{"formula": "CaRh6Si4", "sg": "P-6m2", "xc": "r²SCAN", "calcium electric field gradient (Vzz) [×10²¹ V/m²]": -1.50, "electric field gradient asymmetry η at the calcium nucleus": 0.00, "magnitude of CQ(Ca) [MHz]": 1.48, "highest NQR transition frequency for Ca [MHz]": 0.317}
{"formula": "CsIn7S9", "sg": "Pmmn", "xc": "r2SCAN+rVV10", "enthalpy of formation [eV per atom]": -0.86}
{"formula": "orthorhombic Sc4HfP5", "sg": "Immm, #71", "xc": "r²SCAN", "average Sc Bader charge [e]": 1.69, "average Hf Bader charge [e]": 1.91, "average P Bader charge [e]": -1.74}
{"formula": "triclinic KRuH2Cl8", "sg": "P-1, #2", "xc": "r2SCAN+rVV10 shifted to the HSE06 gap", "n (λ = 589 nm, E at 43° to c)": 2.69, "refractive index n at 39° from [010] (λ = 589 nm)": 2.95, "refractive index at 589 nm in a direction 29° from the a axis": 3.44}
{"formula": "trigonal MgAgAu2Al2", "sg": "P-3m1, #164", "xc": "r²SCAN", "DOS(EF) (with SOC) [per eV per atom]": 0.24}
{"formula": "cubic RaSrInSbO6", "sg": "F-43m, #216", "xc": "r2SCAN shifted to the HSE06 gap", "absorption coefficient at 589 nm from direct transitions [per μm]": 0.00, "photovoltaic efficiency limit of a 0.5 μm film from direct optical transitions [%]": 3.1}
{"formula": "triclinic La5FeRe3O16", "sg": "P-1, #2", "xc": "r2SCAN+U", "net magnetization [T]": 0.072}
{"formula": "triclinic V(CO3)2", "sg": "P-1, #2", "xc": "r2SCAN+U+rVV10 shifted to the HSE06 gap", "n (λ = 589 nm, E at 14° to c)": 1.78, "refractive index n at 56° from [010] (λ = 589 nm)": 2.16, "refractive index at 589 nm in a direction 30° from the a axis": 2.34}
{"formula": "tetragonal Mg2Co5SiB2", "sg": "P4/mbm, #127", "xc": "r²SCAN", "ħω_p (intraband, unscreened) [eV]": 2.86, "minimum Drude plasma frequency over polarization directions [eV]": 2.44, "lowest bulk plasmon energy [eV]": 20.94, "solar energy absorption of an opaque layer [%]": 48, "luminous transmittance of a 10 nm thick film [%]": 29, "spectral width of the hyperbolic regime [eV]": 0.00}
{"formula": "triclinic C15H14F3N3O3", "sg": "P-1, #2", "xc": "r2SCAN+rVV10 shifted to the HSE06 gap", "lowest photon energy with direct absorption coefficient α_dir ≥ 1 μm⁻¹ [eV]": 3.79, "theoretical absorption onset energy minus bandgap [eV]": 0.03, "lowest photon energy with direct absorption coefficient α_dir ≥ 10 μm⁻¹ [eV]": 4.87, "absorption coefficient at 589 nm from direct transitions [per μm]": 0.00, "photovoltaic efficiency limit of a 0.5 μm film from direct optical transitions [%]": 0.2}
{"formula": "monoclinic Sr2In3Sn2", "sg": "C2/m, #12", "xc": "r²SCAN", "enthalpy of formation [eV per atom]": -0.51}
{"formula": "Ag7Zn2InSb2", "sg": "Cmmm", "xc": "r²SCAN", "ħω_p (intraband, unscreened) [eV]": 5.10, "minimum Drude plasma frequency over polarization directions [eV]": 4.42, "lowest bulk plasmon energy [eV]": 10.46, "Q_LSP (−ε′/ε″) at 633 nm": 0.45, "solar energy absorption of an opaque layer [%]": 29, "luminous transmittance of a 10 nm thick film [%]": 20}